Calculated properties

iron nickel silicide (FeNiSi₂) (space group P2₁), (1 0 0) surface
functional: DFT-r2SCAN
γ_surf: 1.68 J/m^2

Ag2PbO2 (space group C2/c), (110) surface
functional: DFT-r2SCAN
γ_surf: 0.61 J/m^2

ordered TlMg₃.₅Zn₇.₅Te₁₂ (space group P1), (1 0 0) surface
functional: DFT-r2SCAN
γ_surf: 0.32 J/m^2

actinium iron aluminum oxide (Ac₃FeAl₂O₉) (space group C2/m), (0 1 0) surface
functional: r2SCAN+U
γ_surf: 1.58 J/m^2

(CO₂)₂(SO₃) (space group P2₁), (0 0 1) surface
functional: r2SCAN+rVV10
γ_surf: 0.12 J/m^2

VO₂F (space group P3₁21), (101̄1) surface
functional: r2SCAN+U
γ_surf: 0.32 J/m^2

beryllium gallium aluminum oxide (Be₂Ga₂Al₄O₁₁) (space group C2/c), (3 1 1̄) surface
functional: DFT-r2SCAN
γ_surf: 1.69 J/m^2

CuHgZnAlTe4 (space group Pc), (210) surface
functional: r2SCAN+rVV10
γ_surf: 0.40 J/m^2

Sr₆Mg₂Sb₂Te₅ (space group R3̄m), (101̄4) surface
functional: r2SCAN+rVV10
remark: may be polar
γ_surf: 0.67 J/m^2

TiBeB (space group P63/mmc), (10-13) surface
functional: DFT-r2SCAN
γ_surf: 2.99 J/m^2

Sr₅NiPd₂Zn₂ intermetallic (space group Pnma), (1 0 1) surface, alternative slab cut, spin polarization off
functional: DFT-r2SCAN
γ_surf: 0.61 J/m^2

TaW₂Co₂NiB₃ (space group Amm2), (0 1 0) surface
functional: DFT-r2SCAN
γ_surf: 3.22 J/m^2

Zr₄VMoC₂N₂ (space group Pmma), (0 0 1) surface
functional: DFT-r2SCAN
γ_surf: 1.31 J/m^2

Rh₂GeSb (space group Pmc2₁), (0 1 1) surface
functional: DFT-r2SCAN
γ_surf: 1.45 J/m^2

YB₃O₆ (space group P1̄), (1 1 0) surface
functional: r2SCAN+rVV10
γ_surf: 0.76 J/m^2

tantalum iridium boride (TaIrB₃) (space group Cmcm), (1 1 1) surface
functional: DFT-r2SCAN
γ_surf: 1.78 J/m^2

kesterite-type Cu₂ZnGeS₄, (2 1 3) surface
functional: DFT-r2SCAN
remark: may be polar
γ_surf: 0.61 J/m^2

indium thorium telluride (InTh₅Te₄) (space group P2/m), (1 0 0) surface
functional: r2SCAN+rVV10
γ_surf: 1.09 J/m^2

magnesium zinc beryllium telluride (MgZn₂Be₂Te₅) (space group C2), (2 0 1̄) surface
functional: DFT-r2SCAN
γ_surf: 0.35 J/m^2

rhenium oxide (Re₂O₇) (space group Cmc2₁), (3 1 0) surface
functional: DFT-r2SCAN
remark: perhaps lowered by a distortion
γ_surf: 0.12 J/m^2

Zn₄Ti₃Ge₃O₁₆ (space group P1̄), (1 0 2̄) surface
functional: DFT-r2SCAN
γ_surf: 1.09 J/m^2

CoMnSnF6 (space group R3), (11-20) surface
functional: DFT-r2SCAN
γ_surf: 0.39 J/m^2

HfGe₇O₁₆ (space group P2), (1 1 0) surface
functional: DFT-r2SCAN
γ_surf: 0.83 J/m^2

TmZrGa₄ intermetallic (space group C2/m), (2 0 1̄) surface
functional: DFT-r2SCAN
γ_surf: 1.33 J/m^2